Computed values

Q: What does RPBE//rev-vdW-DF2 give for CH2CC adsorbed on the N-terminated (10-11) surface of ε-TaN (remark: the same calculation in rev-vdW-DF2 missed its lab check)?
A: The formation energy (against CH4(g) and H2(g)) is 3.39 eV.

Task: estimate the HSE result for interstitial Fe in zinc-blende GaP in F-43m (with the pure elements as reservoirs) (remark: a lower state may be missing; a hybrid suits this metal reservoir poorly; not checked against measurements).
Answer: formation energy with Fermi level in mid gap 2.06 eV, most stable charge with Fermi level in mid gap 1 e, formation energy with Fermi level at valence band top (charge +2) 0.51 eV, formation energy with Fermi level at valence band top (charge +1) 0.93 eV and formation energy with Fermi level at valence band top (charge 0) 2.69 eV

Q: What does RPBE//rev-vdW-DF2 give for WOCl3* dissociation to WCl3* + O* at the (110) surface of tungsten (remark: the saddle has no imaginary mode on a rigid slab; further bonds break past the saddle)?
A: The activation barrier from the adsorbed reactant is 0.94 eV.

Q: What does HSE06 on r2SCAN+rVV10 geometries give for layered hexagonal Al0.75Sc0.25N doped with 8.33 cat% B, held flat (clamped to the wurtzite phase's (0001) plane at -2% biaxial strain, one quasi-random Al32Sc12B4N48 cell) (remark: not checked against measurements)?
A: The highest filled level relative to the wurtzite film's (aligned at the anions) is 0.09 eV and the lowest empty level relative to the wurtzite film's (aligned at the anions) is -0.24 eV.

Task: estimate the PBEsol on HSE06 geometries result for a Fe interstitial defect (Fe_i) in monoclinic hafnium oxide in P21/c (charge +2, spin 2, about Ci symmetry, nucleus: Hf with 7 O at 2.04 to 2.24 Å and 1 Fe at 2.54 Å, 2.54 Å from the atom with the most spin, mean of 2 alike) (remark: hardly checked against measurements for such a metal; the isotropic part lacks core polarization).
Answer: isotropic ¹⁷⁷Hf hyperfine coupling a -3.55 MHz and axial ¹⁷⁷Hf hyperfine coupling b (A∥ = a + 2b) -0.28 MHz

Q: What does r²SCAN give for a F interstitial defect (F_i) in carbon in Fd-3m (charge +1) (remark: rough, as an atom is too loosely held to be harmonic)?
A: The stretching force constant between F and C (the 2 nearest C) is 27.6 eV/Å² and the stretching force constant between F and C (the 3rd to 4th nearest C) is 15.9 eV/Å².

Task: estimate the HSE06+D3(BJ)//r2SCAN+rVV10 result for Ag_6/1T-HfS2 (monolayer) (unreacted with the surface) (remark: the same calculation in r2SCAN+rVV10 missed its lab check; the program warned about an electronic state).
Answer: energy of the heaped or upright form less the flat-lying form -0.40 eV

Task: estimate the optB88-vdW//rev-vdW-DF2 result for Al(hfac)I adsorbed on Al-terminated θ-CuAl2(001) (hfac: hexafluoroacetylacetonate) (remark: the same calculation in rev-vdW-DF2 missed its lab check).
Answer: formation energy (against Al(s), HI(g), H2O(g), CH4(g), HF(g) and H2(g)) 3.88 eV

Q: What does r2SCAN+rVV10 give for a surface Ru atom (bonded to 6 Al and 4 Ru, and to Cl of the adsorbate; level with the adsorbate-free surface's top heavy atom; one of 3 alike) beside reacted MoOCl4 (split into Cl3MoO (on Al and Ru) and Cl (on Al and Ru)) on bare RuAl(110) surface (coverage 1.00 per nm²) (remark: other products may be lower)?
A: The shortest bond length Ru-Al is 2.52 Å, the longest bond length Ru-Al is 2.66 Å, the shortest bond length Ru-Ru is 2.86 Å, the longest bond length Ru-Ru is 3.05 Å and the bond length Ru-Cl (to the adsorbate) is 2.50 Å.

Task: estimate the HSE06-D3(BJ)//r2SCAN+rVV10 result for the reaction Zr* + F* + HCOOH(g) → Zr(HCOO)* + HF(g) at a top Zr atom (originally bonded to already come out onto the surface, 6.4 Å from its site, and has 6 F) on F-terminated m-ZrO2(-111) (18.0 F nm⁻²) (in a rebuilt form of the surface, 1.33 nm² cell) (remark: not checked against measurements; includes a rearrangement of the surface; the surface has many rebuilt forms, and lower ones may exist; the surface is metastable, as it has a lower form).
Answer: reaction energy of the ligand's uptake -0.34 eV

Q: What does r2SCAN ΔSCF on r2SCAN+rVV10 geometries give for a surface Ru atom (bonded to H and 9 Ru, and to C of the adsorbate; level with the adsorbate-free surface's top heavy atom) beside intact adsorbed Ru(EtCp)2 on clean (0001) surface of ruthenium (coverage 0.99 per nm²) (remark: its lab check passed, but had no case like this; at best metastable, as a reacted form is lower)?
A: The core-level Ru 3d5/2 binding energy (from the Fermi level, calibrated to one measured line) is 279.72 eV, the core-level Ru 3d5/2 binding-energy shift (relative to the substrate's own line) is -0.28 eV, the initial-state part of the Ru 3d5/2 shift (relative to the substrate's own line) is -0.24 eV and the final-state (screening) part of the Ru 3d5/2 shift (relative to the substrate's own line) is -0.04 eV.

Q: What does r²SCAN give for an O atom (bonded to 3 In and 1 Zn; 2.68 Å from the defect) at interstitial H (charge -1; as a hydroxyl; nearest metals In at 2.5 Å, In at 2.8 Å, In at 2.8 Å, Ga at 2.8 Å and Zn at 2.9 Å) in a-In–Ga–Zn–O with cation ratio In:Ga:Zn = 10:1:1 (remark: not checked against measurements; a learned potential made the glass; it may ionize in a larger cell; metals trap two of the electrons, and in HSE06 such forms are almost never as stable as charge +1; includes a lasting rearrangement of the glass; without the cell's charged background, about 0.2 eV higher per unit of positive charge; with the core hole its sign may differ)?
A: The initial-state O 1s binding-energy shift (relative to its element's mean in the defect-free film) is 0.05 eV and the initial-state O 1s binding-energy shift (relative to the same atom without the defect) is -0.30 eV.

Task: estimate the rev-vdW-DF2 result for SiCl2OC(CH3)(CHC(CH3)(O)) on the Ni/Si-terminated NiSi(111) surface (remark: the surface itself rearranges).
Answer: net Bader charge on the adsorbate -2.58 e, work function change on adsorption (one adsorbate per 1.54 nm²) 0.11 eV and highest harmonic wavenumber of the adsorbate 3077 cm-1

Task: estimate the transition-state theory on ωB97M-V//r2SCAN+rVV10 result for the reaction C4H10O3P* + H* → BuPO3H2 at a full inhibitor layer of butylphosphonic acid (bound by BuPO3H2 + OH* → PC4H10O3* + H2O; 5.4 per nm²) on amorphous Al2O3 with 7.2 OH per nm² (1.11 nm² cell) (remark: r2SCAN+rVV10 missed its lab check on layers' densities and losses; a higher saddle may lie on the way; one patch of a glass that a learned potential made; the slab has a lower form).
Answer: Arrhenius activation energy of the forward reaction (250 °C) 1.15 eV and log10 of the rate constant of the forward reaction in s⁻¹ (250 °C) 1.9

Q: What does PBE0-D3(BJ)//ωB97X-D3(BJ) give for the gas-phase dissociative ionization e⁻ + CH2ClI → CH2I⁺ + Cl + 2 e⁻?
A: The thermochemical threshold energy at 0 K is 11.79 eV.

Task: estimate the r²SCAN result for a P dopant on an O site (PO) in beta-gallium oxide (charge +1, on the O site with 3 Ga at 1.84 to 1.94 Å).
Answer: Bader charge of Ga (mean over 2 atoms 3.0 Å from the defect's centre) 1.90 e, Bader charge of O (mean over 4 atoms 3.2 Å from the defect's centre) -1.29 e, Bader charge of Ga (one atom 3.3 Å from the defect's centre) 1.97 e, Bader charge of O (one atom 3.4 Å from the defect's centre) -1.30 e, Bader charge of O (one atom 3.9 Å from the defect's centre) -1.30 e and Bader charge of O (one atom 4.6 Å from the defect's centre) -1.29 e

Q: What does ωB97M-V//ωB97X-D3(BJ) give for the gas-phase dissociative electron attachment e⁻ + Rh(NH2)(OAc)2 → Rh(OAc)2 + NH2⁻ (remark: not checked against measurements)?
A: The thermochemical threshold energy at 0 K is 1.06 eV.

Q: What does LAK on r2SCAN geometries give for an In atom (bonded to 5 O; 3.84 Å from the defect) at interstitial H (charge -1; as H on metal; nearest metals Zn at 1.6 Å, Zn at 2.0 Å, Ga at 2.5 Å, In at 3.2 Å and In at 3.2 Å) in a-In–Ga–Zn–O with cation ratio In:Ga:Zn = 4:2:3 (remark: such values missed their lab check, which had only other elements; a learned potential made the glass; usually not the lowest form at this charge; the sign means little, as η is near 1)?
A: The quadrupole coupling C_Q of ¹¹⁵In is 88 MHz.

Task: estimate the r²SCAN result for Cu_Ru substitutional defect at the coincidence-site interface of RuAl(110) and cubic (3C) SiC(111) with Si termination (most stable site, one solute atom per 1.64 nm², matched at 13:20 surface cells, rotated by 16.1°, SiC strained by 0.8% and -1.3%) (remark: an idealized interface, with no sites tried inside the SiC; the host has moments that may be an artifact).
Answer: Voronoi volume of the Cu solute 14.0 Å³

Q: What does HSE06 on r2SCAN+rVV10 geometries give for layered hexagonal phase of AlN containing zinc at 16.7% and zirconium at 16.7% of the cation sites, constrained to stay flat (stress-free, one quasi-random Al32Zn8Zr8N48 cell) (remark: this method missed its lab check)?
A: The calculated band gap (counting any defect levels) is 1.63 eV.

Task: estimate the RPBE//rev-vdW-DF2 result for the reaction CH3OH* → CH2OH* + H* on Mo(110) precovered with 7.1 F per nm² (1.12 nm² cell) (remark: the layer rearranges into a higher form than its reference, and a lower one may exist; the barrier may be too high, as the path starts above the reactants' lowest state).
Answer: reverse activation barrier from the separately adsorbed products 0.67 eV

Q: What does transition-state theory on rev-vdW-DF2//r2SCAN+rVV10 give for the reaction O-H* + Zr(NMe2)4 → O-Zr(NMe2)3* + HNMe2 (Zr(NMe2)4 = tetrakis(dimethylamido)zirconium) at a full inhibitor layer of bis(dimethylamino)dimethylsilane (bound by SiMe2(NMe2)2 + H* → SiC4H12N* + C2H7N; 2.1 per nm²) on amorphous SiO2 with 4.1 OH/nm² (1.45 nm² cell, gas at 10 Pa) (remark: not checked against measurements; one patch of a glass that a learned potential made; the slab has a lower form; with estimated vibrations)?
A: The log10 of the net rate per site in s⁻¹, ignoring competing reactions (150 °C) is -6.5, the log10 of the net rate per site in s⁻¹, ignoring competing reactions (250 °C) is -6.3 and the log10 of the net rate per site in s⁻¹, ignoring competing reactions (350 °C) is -6.1.

Q: What does HSE give for Ge on Y's site in cubic Y2O3 in Ia-3 (on the 8a site with 6 O neighbours at a mean 2.28 Å, with the pure elements as reservoirs) (remark: a hybrid suits this metal reservoir poorly; not checked against measurements)?
A: The formation energy with Fermi level in mid gap is 6.42 eV, the most stable charge with Fermi level in mid gap is 1 e, the formation energy with Fermi level at valence band top (charge +1) is 3.60 eV and the formation energy with Fermi level at valence band top (charge -1) is 10.73 eV.

Task: estimate the ωB97M-V/SMD//B3LYP-D4 result for silicon oxidation by aqueous H2O2 in the cluster approximation (Si-Si bond of SiH2(OH)-SiH2F) (3 further explicit waters, etchant at 1 mol/L, multistep oxidation) (remark: this method missed its lab check).
Answer: electronic energy of the reactant complex relative to the separated reactants -41.8 kJ/mol, electronic energy of the first transition state relative to the separated reactants (Si-O forms and H transfer) -23.4 kJ/mol, electronic energy of the intermediate relative to the separated reactants (with the bond whole) -25.0 kJ/mol, electronic energy of the second transition state relative to the separated reactants (Si-O forms, Si-Si breaks, O-O breaks and 2 H transfers) 12.0 kJ/mol and electronic energy of the product complex relative to the separated reactants -613.9 kJ/mol